Calculated properties

We ran DD-PBE0 on HSE06 geometries on hydrogen in an interstitial position (H_i) in polar orthorhombic HfO2 [Pca2_1, #29] (charge 0, spin 1/2, about C1 symmetry, nucleus: O with 4 Hf at 2.11 to 2.27 Å, 2.62 Å from the atom with the most spin) (remark: this charge is never the stable one; the electron may be partly the host's own; the sign means little, as η is near 1) and found that its ¹⁷O quadrupolar coupling constant CQ is -1.17 MHz.

When carbon in an interstitial position (C_i) in alpha-quartz SiO2 [P3_221, #154] (charge +1, spin 1/2, about C1 symmetry, nucleus: O with 2 Si at 1.58 to 1.64 Å, 3.03 Å from the atom with the most spin) is calculated with r2SCAN on HSE06 geometries (remark: a lower, rearranged state exists), the ¹⁷O quadrupolar coupling constant CQ is -5.15 MHz and the spin-up minus spin-down electron count in the atom's Voronoi cell is 0.024 electrons.

We ran r2SCAN on HSE06 geometries on fluorine replacing oxygen paired with lithium replacing zinc (FO–LiZn) in InGaZnO4 [P2/m, #10] (Ga and Zn ordered in rows, charge +1, spin 1/2, on the O site with 3 In and 1 Zn at a mean 2.12 Å, about Cs symmetry, nucleus: O with 2 Ga at 1.91 to 2.09 Å and 2 Zn at 1.98 to 2.02 Å, 2.69 Å from the atom with the most spin, mean of 2 alike) and found that its ¹⁷O quadrupolar coupling constant CQ is -2.12 MHz and its spin-up minus spin-down electron count in the atom's Voronoi cell is 0.041 electrons.

We ran r2SCAN on HSE06 geometries on a missing aluminum atom paired with hydrogen in an interstitial position (v_Al–H_i) in α-Al2O3 [R-3c, #167] (charge 0, spin 1, about C1 symmetry, nucleus: O with 4 Al at 1.86 to 2.05 Å, 4.7 Å from the atom with the most spin) (remark: the ground state is unsure) and found that its ¹⁷O quadrupolar coupling constant CQ is 3.27 MHz and its spin-up minus spin-down electron count in the atom's Voronoi cell is 0.144 electrons.

We ran r2SCAN on HSE06 geometries on Cu on Ga's site in β-Ga2O3 [C2/m] (charge 0, spin 1, on the Ga site with 6 O at a mean 2.00 Å, about Cs symmetry, nucleus: O with 3 Ga at 1.87 to 2.07 Å and 1 Cu at 2.05 Å, 2.05 Å from the atom with the most spin, mean of 2 alike) and found that its ¹⁷O quadrupolar coupling constant CQ is -2.28 MHz and its spin-up minus spin-down electron count in the atom's Voronoi cell is 0.128 electrons.

We ran r2SCAN on HSE06 geometries on carbon replacing oxygen (CO) in monoclinic ZrO2 [P2_1/c, #14] (charge +2, spin 1, on the O site with 3 Zr at a mean 2.09 Å, about C1 symmetry, nucleus: O with 4 Zr at 2.15 to 2.28 Å, 2.67 Å from the atom with the most spin) (remark: this charge is never the stable one; the ground state is unsure) and found that its ¹⁷O quadrupolar coupling constant CQ is -0.55 MHz and its spin-up minus spin-down electron count in the atom's Voronoi cell is 0.040 electrons.

We ran PBEsol on HSE06 geometries on magnesium replacing indium paired with a missing indium atom (MgIn–VIn) in cubic In2O3 (charge -1, spin 1/2, on the In site with 6 O at a mean 2.18 Å and the In site with 6 O at a mean 2.19 Å, about C1 symmetry, nucleus: O with 1 O at 1.31 Å and 1 In at 2.47 Å, with the most spin) (remark: the sign means little, as η is near 1) and found that its ¹⁷O quadrupolar coupling constant CQ is 13.5 MHz.

We ran r2SCAN on HSE06 geometries on silver replacing zinc (AgZn) in B4 ZnO (charge 0, spin 1/2, about C3v symmetry, nucleus: O with 3 Zn at 1.93 to 1.95 Å and 1 Ag at 2.21 Å, 2.21 Å from the atom with the most spin, mean of 3 alike) and found that its ¹⁷O quadrupolar coupling constant CQ is 1.24 MHz and its spin-up minus spin-down electron count in the atom's Voronoi cell is 0.069 electrons.

We ran r2SCAN on HSE06 geometries on a vacancy of O next to a vacancy of Si in HfSiO4 [I41/amd] (charge -1, spin 1/2, about C1 symmetry, nucleus: O with 1 Si at 1.62 Å and 2 Hf at 2.25 to 2.27 Å, 2.22 Å from the atom with the most spin) (remark: this charge is never the stable one) and found that its ¹⁷O quadrupolar coupling constant CQ is -3.89 MHz and its spin-up minus spin-down electron count in the atom's Voronoi cell is 0.089 electrons.

We ran r2SCAN on HSE06 geometries on a vacancy of Sn next to interstitial H in rutile SnO2 [P42/mnm] (charge -2, spin 1/2, about C1 symmetry, nucleus: O with 3 Sn at 2.07 to 2.08 Å, 2.65 Å from the atom with the most spin) and found that its ¹⁷O quadrupolar coupling constant CQ is 5.26 MHz and its spin-up minus spin-down electron count in the atom's Voronoi cell is 0.081 electrons.

We ran r2SCAN on HSE06 geometries on titanium replacing hafnium (TiHf) in HfZrO4 [Pc, #7] (polar orthorhombic phase, Hf and Zr in alternate (001) planes, charge -1, spin 1/2, about C1 symmetry, nucleus: O with 2 Zr at 2.11 to 2.22 Å, 1 Ti at 2.14 Å and 1 Hf at 2.23 Å, 2.14 Å from the atom with the most spin) and found that its ¹⁷O quadrupolar coupling constant CQ is -1.55 MHz and its spin-up minus spin-down electron count in the atom's Voronoi cell is 0.004 electrons.

We ran r2SCAN on HSE06 geometries on Cu on Ti's site in rutile TiO2 [P42/mnm] (charge 0, spin 3/2, about C1 symmetry, nucleus: O with 3 Ti at 1.91 to 2.00 Å, 3.54 Å from the atom with the most spin, mean of 2 alike) (remark: a lower, rearranged state exists) and found that its ¹⁷O quadrupolar coupling constant CQ is 1.43 MHz and its spin-up minus spin-down electron count in the atom's Voronoi cell is 0.036 electrons.

We ran r2SCAN on HSE06 geometries on a missing magnesium atom (VMg) in periclase (MgO) (charge +1, spin 3/2, about C2v symmetry, nucleus: O with 5 Mg at 2.01 to 2.05 Å, 3.07 Å from the atom with the most spin) (remark: HSE06, which gave the structure, may spread the hole too far; the sign means little, as η is near 1) and found that its ¹⁷O quadrupolar coupling constant CQ is -0.94 MHz.